1. ScTiP [P4/nmm]: PBEsol D(E) averaged from about 0.2 eV below to about 0.2 eV above EF 0.927 states/eV per atom, Voigt–Reuss–Hill shear modulus 73.47 GPa, polycrystalline Young's modulus (Hill) 185.5 GPa, C11 184.1 GPa, C12 111.4 GPa, C13 80.96 GPa
2. CsMnBiCl6 [P312], (11-20) facet, 10.2-Å-thick slab: HSE06 mean nearest-neighbour (NN) spacing 2.602 Å, slab thickness d between the centres of the outermost atoms 10.15 Å, minimum atomic pair distance r_min 2.301 Å
3. NaDySe2 [R-3m], (11-20) facet, 4.1-Å-thick slab: PBEsol highest spin moment of any atom 4.813 μB
4. MnPt4Pd3 [C2/m], point defect Fe_Pd (next to 4 Mn and 8 Pt), 1 of 12 replaced: PBEsol unit cell dimension a 5.487 Å, b-axis lattice constant 5.487 Å, cell parameter along the c axis 8.172 Å, average of the 12 shortest interatomic distances from the doping site 2.689 Å, relative change in volume per atom -0.514 %
5. Ta2NiSi2 [C2/m]: r2SCAN minimum atomic pair distance r_min 2.211 Å
6. Co4PdAl5 [P4/mmm], (110) facet, 7.9-Å-thick slab: r2SCAN specific surface energy 2.3 J m-2
7. CsVSSe2 [P-1], (100) facet, 10.9-Å-thick slab: PBEsol highest spin moment of any atom 0.710 μB, D(E) averaged from about 0.2 eV below to about 0.2 eV above EF 0.235 states/eV per atom, spin polarization ratio near the Fermi energy -39.23 %
8. In4GaTe3Se2 [R-3m], (11-20) surface, 6.3 Å film: WC vacuum work function 4.5 eV